Simulation summary

## YSc4In2N7 (C2/m)
PBEsol results
computed largest gap near E_F: 0.846 eV
computed gap between the highest occupied and lowest unoccupied levels: 0.846 eV